Calculated properties

r²SCAN run on CdIn3GeN5 (1 0 2) surface (P21, No. 4) finished: γ_surf = 1.42 J/m2
r²SCAN run on BeZrN2 (P3m1, No. 156) finished: formation enthalpy = -1.37 eV per atom
r2SCAN+rVV10 run on MgMoS4 (0 0 1) surface (P-42m, No. 111) finished: ionisation potential from a semi-local functional = 6.28 eV, electron affinity χ from a semilocal functional = 5.53 eV
r²SCAN run on ordered Zr0.8Ti0.2C (R-3m, No. 166) finished: formation enthalpy = -0.96 eV per atom
r2SCAN+rVV10 run on BaScON (Pmmn, No. 59) finished: computed energy band gap = 0.67 eV
r2SCAN+rVV10 run on In3Sn2Te6 (R-3m, No. 166) finished: incompressibility = 34 GPa
r²SCAN run on ScTi5N3 (4 0 -3) surface (C2/m, No. 12) finished: γ_surf = 2.23 J/m2
HSE06 run on Ag2Ga2TeS3 (C2) finished: computed energy band gap = 1.92 eV
r²SCAN run on langasite-type Sr3Al3TaSi2O14 finished: formation enthalpy = -3.33 eV per atom
r²SCAN run on LaRu2SbN (1 3 1) surface (Cmcm, No. 63) finished: E_vac − EF = 3.84 eV
r2SCAN+rVV10 run on In2TeSe4 (I4/m, No. 87) finished: modulus of rigidity = 18 GPa, Young's modulus E = 44 GPa
r²SCAN run on Ba2Au2Si (Cmcm, No. 63) finished: ρ_calc = 7.73 g/cm³, formation energy with respect to competing phases = 57 meV per atom, crystal binding energy relative to isolated atoms = 3.80 eV per atom, N(EF) = 0.28 per eV per atom
DD-RSH-CAM with spin-orbit coupling run on Zn8In3Ga5O20 (P1) finished: computed difference between the lowest direct and fundamental band gaps (E_dir − Eg) in DD-RSH-CAM = 0.00 eV
r2SCAN+rVV10 run on C7N2S2F5 (C2/c, No. 15) finished: modulus of rigidity = 7 GPa, Young's modulus E = 18 GPa
r²SCAN run on HfGeSi (Cmcm, No. 63) finished: ρ_calc = 9.10 g/cm³, crystal binding energy relative to isolated atoms = 5.52 eV per atom, N(EF) = 0.21 per eV per atom
r²SCAN run on Ru13Ir14 (Fm-3m) finished: magnetic moment per atom = 0.00 Bohr magnetons per atom